## CeRh$_{2}$Sn [Amm2, no. 38]
r2SCAN results
mean Bader charge (Ce): 1.39 e
mean Bader charge (Rh): -0.83 e
mean Bader charge (Sn): 0.27 e

## BiCoPtO6 [P-31c]
r²SCAN+U results
mean Bader charge (Bi): 2.39 e
mean Bader charge (Co): 1.57 e
mean Bader charge (Pt): 1.79 e
mean Bader charge (O): -0.96 e

## Zr$_{4}$AlC$_{2}$S [P$\bar{6}$m2, no. 187]
r2SCAN results
mean Bader charge (Zr): 1.69 e
mean Bader charge (Al): -0.95 e
mean Bader charge (C): -2.21 e
mean Bader charge (S): -1.40 e

## Ca$_{3}$MgZn [Pm$\bar{3}$m, no. 221]
r2SCAN results
mean Bader charge (Ca): 1.17 e
mean Bader charge (Mg): -1.45 e
mean Bader charge (Zn): -2.05 e

## Co$_{3}$RhPt$_{4}$ [Pmma, no. 51]
r2SCAN results
mean Bader charge (Co): 0.61 e
mean Bader charge (Rh): 0.09 e
mean Bader charge (Pt): -0.48 e

## NaLiSnO$_{3}$ [C2/m, no. 12]
r2SCAN results
mean Bader charge (Na): 0.87 e
mean Bader charge (Li): 0.91 e
mean Bader charge (Sn): 2.49 e
mean Bader charge (O): -1.42 e

## potassium hexafluorotitanate (K$_{2}$TiF$_{6}$) [P6$_{3}$mc, no. 186]
r2SCAN results
mean Bader charge (K): 0.91 e
mean Bader charge (Ti): 2.52 e
mean Bader charge (F): -0.73 e

## NaBaScCl6 [P-31c]
r²SCAN+rVV10 results
mean Bader charge (Na): 0.88 e
mean Bader charge (Ba): 1.66 e
mean Bader charge (Sc): 2.04 e
mean Bader charge (Cl): -0.76 e

## Rb$_{4}$CrBr$_{6}$ [P4/mnc, no. 128]
r²SCAN+U+rVV10 results
mean Bader charge (Rb): 0.84 e
mean Bader charge (Cr): 1.28 e
mean Bader charge (Br): -0.77 e

## Rb2NaInI4 [P2/m]
r²SCAN+rVV10 results
mean Bader charge (Rb): 0.82 e
mean Bader charge (Na): 0.88 e
mean Bader charge (In): 0.63 e
mean Bader charge (I): -0.78 e

## RbCd$_{3}$V$_{3}$O$_{11}$ [P2$_{1}$/c, no. 14]
r2SCAN results
mean Bader charge (Rb): 0.88 e
mean Bader charge (Cd): 1.41 e
mean Bader charge (V): 2.24 e
mean Bader charge (O): -1.08 e

## Ni$_{3}$In$_{4}$ [C2/m, no. 12]
r2SCAN results
mean Bader charge (Ni): -0.44 e
mean Bader charge (In): 0.33 e

## Cs2NbTe3 [Cmcm]
r²SCAN+rVV10 results
mean Bader charge (Cs): 0.78 e
mean Bader charge (Nb): 1.28 e
mean Bader charge (Te): -0.95 e

## Mg2CoWO6 [P21/c, #14]
r²SCAN+U results
mean Bader charge (Mg): 1.77 e
mean Bader charge (Co): 1.44 e
mean Bader charge (W): 3.20 e
mean Bader charge (O): -1.36 e

## MgMn$_{3}$F$_{8}$ [Pm$\bar{3}$m, no. 221]
r²SCAN+U results
mean Bader charge (Mg): 1.82 e
mean Bader charge (Mn): 1.67 e
mean Bader charge (F): -0.85 e

## Fr2UTe4 [I4/mmm, #139]
r²SCAN+rVV10 results
mean Bader charge (Fr): 0.79 e
mean Bader charge (U): 1.70 e
mean Bader charge (Te): -0.82 e

## NaPrTe$_{2}$ [Fd$\bar{3}$m, no. 227]
r²SCAN+rVV10 results
mean Bader charge (Na): 0.86 e
mean Bader charge (Pr): 1.78 e
mean Bader charge (Te): -1.32 e

## FeCo$_{2}$Pt$_{8}$ [C2/m, no. 12]
r2SCAN results
mean Bader charge (Fe): 1.01 e
mean Bader charge (Co): 0.68 e
mean Bader charge (Pt): -0.30 e

## YFe$_{2}$Si$_{3}$ [Cmcm, no. 63]
r2SCAN results
mean Bader charge (Y): 1.62 e
mean Bader charge (Fe): -0.35 e
mean Bader charge (Si): -0.31 e

## Hf4Ti2C3Sb3 [C2/c]
r2SCAN results
mean Bader charge (Hf): 1.70 e
mean Bader charge (Ti): 1.50 e
mean Bader charge (C): -2.22 e
mean Bader charge (Sb): -1.04 e

## La3FeIn3Ge2 [P-62m]
r2SCAN results
mean Bader charge (La): 1.37 e
mean Bader charge (Fe): -0.43 e
mean Bader charge (In): -0.30 e
mean Bader charge (Ge): -1.38 e

## CrNbVO$_{6}$ [P4$_{2}$nm, no. 102]
r²SCAN+U results
mean Bader charge (Cr): 1.93 e
mean Bader charge (Nb): 2.91 e
mean Bader charge (V): 2.24 e
mean Bader charge (O): -1.18 e

## Pd5AgAu12 [C2/m]
r2SCAN results
mean Bader charge (Pd): 0.07 e
mean Bader charge (Ag): 0.30 e
mean Bader charge (Au): -0.05 e

## SiAsS [P$\bar{1}$, no. 2]
r²SCAN+rVV10 results
mean Bader charge (Si): 1.79 e
mean Bader charge (As): -0.43 e
mean Bader charge (S): -1.36 e